compound	functional	remark	lg(k_fwd/s⁻¹) at 200 °C	lg(k_fwd/s⁻¹) at 300 °C	lg(k_fwd/s⁻¹) at 400 °C	log10(k_rev/s⁻¹) at 300 °C, per site at unit coverages	log10 of the reaction probability per incident gas molecule at 300 °C
surface reaction Mo(PF3)6(ad) → Mo(PF3)5(ad) + PF3(ad) on Si-terminated MoSi2(10-11) (hexagonal phase)	harmonic transition-state theory on r2SCAN+rVV10//rev-vdW-DF2	the same calculation in rev-vdW-DF2 missed its lab check on barriers	-2.1	0.6	2.5	-5.5	-12.8